When silver indium bismuth antimonide (Ag4InBi3Sb4) in Pm is calculated with PBEsol, the heat of formation is 0.1 eV atom⁻¹.